ordered AlP₀.₅As₀.₅ (P3m1), +1.2% biaxial strain parallel to (0001) by LDA => energy relative to the unstrained cell 3.339 meV/atom, mean in-plane stress, positive in tension 2.106 GPa